Ru(0001) slab carrying a complete H adlayer in the fcc hollows, reaction MoCl5 → MoCl4* + Cl*, 1.01 nm² cell, gas at 10 Pa
functional: transition-state theory on rev-vdW-DF2//r²SCAN+rVV10
remark: this method missed its lab check on sticking probabilities; another reaction may be faster; crowded by its periodic images; the adsorbed molecule is an ion; the product can fall back, so it assumes a further step that takes 1 s
log10(r_net / s⁻¹) per site at 150 °C, competing reactions neglected: -5.9
log10(r_net / s⁻¹) per site at 250 °C, competing reactions neglected: -7.2
log10(r_net / s⁻¹) per site at 350 °C, competing reactions neglected: -8.1
log10(r_net / s⁻¹) per site at 450 °C, competing reactions neglected: -8.7

OH-terminated amorphous SiO2 (4.1 OH nm⁻²), reaction O-H* + CoCp2 → O-Co(C5H5)* + CpH (CoCp2 = bis(cyclopentadienyl)cobalt) at a full inhibitor layer of acetic acid (bound by AcOH + OH* → C2H3O2* + H2O; 3.4 per nm²), less one molecule per cell,, 1.45 nm² cell, gas at 10 Pa
functional: transition-state theory on HSE06-D3(BJ)//r²SCAN+rVV10
remark: not checked against measurements; its electronic state is in doubt; one patch of a glass that a learned potential made; the slab has a lower form; with estimated vibrations
log10(r_net / s⁻¹) per site at 150 °C, competing reactions neglected: -12.0
log10(r_net / s⁻¹) per site at 250 °C, competing reactions neglected: -9.9
log10(r_net / s⁻¹) per site at 350 °C, competing reactions neglected: -8.4

amorphous HfO2 with 6.7 OH per nm², reaction O-H* + Hf(NEtMe)4 → O-Hf(NEtMe)3* + HNEtMe (Hf(NEtMe)4 = tetrakis(ethylmethylamido)hafnium) at a full inhibitor layer of butylphosphonic acid (bound by BuPO3H2 + OH* → PC4H10O3* + H2O; 3.3 per nm²), 1.19 nm² cell, gas at 10 Pa
functional: transition-state theory on HSE06-D3(BJ)//r²SCAN+rVV10
remark: not checked against measurements; a structure isn't fully relaxed; from a constrained structure, not a true saddle; one patch of a glass that a learned potential made; other bonds change too; the final products' energy is unknown; with estimated vibrations
log10(r_net / s⁻¹) per site at 150 °C, competing reactions neglected: -52.8
log10(r_net / s⁻¹) per site at 250 °C, competing reactions neglected: -44.1
log10(r_net / s⁻¹) per site at 350 °C, competing reactions neglected: -38.1

amorphous Si3N4 with 4.3 NH2 and 4.3 NH per nm², reaction ZrCl4 → ZrCl3* + Cl*, 1.16 nm² cell, gas at 10 Pa
functional: transition-state theory on HSE06-D3(BJ)//r²SCAN+rVV10
remark: r2SCAN+rVV10 missed its lab check on sticking probabilities; its edge-sharing tetrahedra may be unusually reactive; one patch of a glass that a learned potential made; other bonds change too; the product can fall back, so it assumes a further step that takes 1 s; the slab has a lower form; with estimated vibrations
log10(r_net / s⁻¹) per site at 150 °C, competing reactions neglected: -3.3
log10(r_net / s⁻¹) per site at 250 °C, competing reactions neglected: -1.0
log10(r_net / s⁻¹) per site at 350 °C, competing reactions neglected: -0.9
log10(r_net / s⁻¹) per site at 450 °C, competing reactions neglected: -0.8

clean W(110), reaction MoCl5 → MoCl4* + Cl* at a full inhibitor layer of butylamine (bound by BuNH2 → C4H10N* + ½ H2; 6.1 per nm²), 1.48 nm² cell, gas at 10 Pa
functional: transition-state theory on rev-vdW-DF2//r²SCAN+rVV10
remark: not checked against measurements; each molecule is taken to wait as the bound ion; from a constrained structure, not a true saddle; the adsorbed precursor is ionized, so this holds only at about one per cell; the final products' energy is unknown; the top may be a constrained point on the way into the layer; with estimated vibrations
log10(r_net / s⁻¹) per site at 250 °C, competing reactions neglected: -19.8
log10(r_net / s⁻¹) per site at 400 °C, competing reactions neglected: -15.6
log10(r_net / s⁻¹) per site at 550 °C, competing reactions neglected: -12.9

bare C54 TiSi2(001) surface, reaction Ru(tmm)(CO)3 → Ru(CO)3* + tmm* (Ru(tmm)(CO)3 = tricarbonyl(trimethylenemethane)ruthenium) at a full inhibitor layer of aniline (bound by aniline → C6H6N* + H*; 4.5 per nm²), 1.57 nm² cell, gas at 10 Pa
functional: transition-state theory on r²SCAN+rVV10
remark: not checked against measurements; from a constrained structure, not a true saddle; the final products' energy is unknown; the inhibitors move aside, over an unknown barrier; the slab has a lower form; with estimated vibrations
log10(r_net / s⁻¹) per site at 150 °C, competing reactions neglected: -44.0
log10(r_net / s⁻¹) per site at 250 °C, competing reactions neglected: -36.0
log10(r_net / s⁻¹) per site at 350 °C, competing reactions neglected: -30.6

bare Mo(110), reaction [CH3S]* + MoO2Cl2 → Cl* + [CH3S]MoO2Cl at a full inhibitor layer of methanethiol (bound by MeSH → CH3S* + ½ H2; 7.8 per nm²), less one molecule per cell,, 1.54 nm² cell, gas at 10 Pa
functional: transition-state theory on optB88-vdW//r²SCAN+rVV10
remark: not checked against measurements; no saddle was found; the products lie above the transition state; with estimated vibrations
log10(r_net / s⁻¹) per site at 250 °C, competing reactions neglected: -6.3
log10(r_net / s⁻¹) per site at 400 °C, competing reactions neglected: -0.7
log10(r_net / s⁻¹) per site at 550 °C, competing reactions neglected: 1.6

OH-terminated amorphous Al2O3 (7.2 OH nm⁻²), reaction [CH3O3S]* + MoCl5 → Cl* + [CH3O3S]MoCl4 at a full inhibitor layer of methanesulfonic acid (bound by MeSO3H + OH* → CH3SO3* + H2O; 3.6 per nm²), less one molecule per cell,, 1.11 nm² cell, gas at 10 Pa
functional: transition-state theory on rev-vdW-DF2//r²SCAN+rVV10
remark: not checked against measurements; from a constrained structure, not a true saddle; in the adsorbed product the ligand only bridges to the surface; one patch of a glass that a learned potential made; the slab has a lower form; with estimated vibrations
log10(r_net / s⁻¹) per site at 250 °C, competing reactions neglected: -0.7
log10(r_net / s⁻¹) per site at 400 °C, competing reactions neglected: -0.5
log10(r_net / s⁻¹) per site at 550 °C, competing reactions neglected: -0.4

clean Co(0001), reaction Ru(EtCp)2 → C14H17Ru* + H* (by C-H scission; Ru(EtCp)2 = bis(ethylcyclopentadienyl)ruthenium) at a full inhibitor layer of ethanol (bound by EtOH → C2H5O* + ½ H2; 5.4 per nm²), 1.47 nm² cell, gas at 10 Pa
functional: transition-state theory on rev-vdW-DF2//r²SCAN+rVV10
remark: not checked against measurements; a product has no bond to the surface, and might desorb; an unconfirmed saddle; assumes that the H is carried off; the inhibitors move aside, over an unknown barrier; with estimated vibrations
log10(r_net / s⁻¹) per site at 150 °C, competing reactions neglected: -27.0
log10(r_net / s⁻¹) per site at 250 °C, competing reactions neglected: -22.1
log10(r_net / s⁻¹) per site at 350 °C, competing reactions neglected: -18.7

a-Si2N2O with NH2, OH and NH surface densities of 1.7, 3.4 and 3.4 nm⁻², reaction N-H* + PH3 → N-PH2* + H2, 1.18 nm² cell, gas at 10 Pa
functional: transition-state theory on HSE06-D3(BJ)//r²SCAN+rVV10
remark: r2SCAN+rVV10 missed its lab check on sticking probabilities; its edge-sharing tetrahedra may be unusually reactive; one patch of a glass that a learned potential made; the slab has a lower form
log10(r_net / s⁻¹) per site at 150 °C, competing reactions neglected: -23.9
log10(r_net / s⁻¹) per site at 250 °C, competing reactions neglected: -19.3
log10(r_net / s⁻¹) per site at 350 °C, competing reactions neglected: -16.2
log10(r_net / s⁻¹) per site at 450 °C, competing reactions neglected: -13.9

clean TiN(100), reaction Si(nPr)(OMe)3 → Si(nPr)(OMe)2* + OMe* (Si(nPr)(OMe)3 = trimethoxy(propyl)silane), 1.16 nm² cell, gas at 10 Pa
functional: transition-state theory on r²SCAN+rVV10
remark: this method missed its lab check on sticking probabilities; crowded by its periodic images; the product can fall back, so it assumes a further step that takes 1 s
log10(r_net / s⁻¹) per site at 150 °C, competing reactions neglected: -2.0
log10(r_net / s⁻¹) per site at 250 °C, competing reactions neglected: -1.2
log10(r_net / s⁻¹) per site at 350 °C, competing reactions neglected: -1.2
log10(r_net / s⁻¹) per site at 450 °C, competing reactions neglected: -3.1